DFT results

MnRuSe2 (space group P-4m2), sheet, 4 layers / LDA / density of states within about 0.2 eV of the Fermi level 0.566 states/eV per atom / spin polarisation near the Fermi level -6.92 % / largest spin moment on one atom 2.675 μB
W2Mo3S4Se6 (space group Cm, #8) / HSE12s (remark: doubtful) / mean electron mass 0.66 electron masses
PdAu2Sn2 (space group C2/c, #15), Pd_{i} (q = 0), 30-atom supercell / BEEF-vdW / density of states within about 0.4 eV of the Fermi level 0.359 states/eV per atom
CoI2O6 (space group P21, #4), N_{O} (site 1 of 6), substituted fraction x = 1/24 / r2SCAN+rVV10 (remark: doubtful: it includes the strain energy of another functional's geometry) / substitution energy 3.9 eV
Co3PtPd2 (space group P3m1, #156), Zn_{Pd} (site 1 of 2), 12.5% Zn doping / LDA / density of states within about 0.4 eV of the Fermi level 1.126 states/eV per atom / spin polarisation near the Fermi level -57.50 % / net spin moment of the cell 23.48 μB / largest spin moment on one atom 1.847 μB
InGa2As3 (100) (space group C2, #5), film thickness 12.3 Å / r2SCAN / ionization potential 5.1 eV
Ga8Sn (101) (space group I4/mmm, #139), film thickness 8.0 Å / WC (remark: doubtful) / density of states within about 0.2 eV of the Fermi level 0.440 states/eV per atom
In6Al2P5As3 (space group P1, #1), Si_{Al} (next to 2 As and 2 P), substituted fraction x = 1/4 / r2SCAN (remark: doubtful) / substitution energy 2.0 eV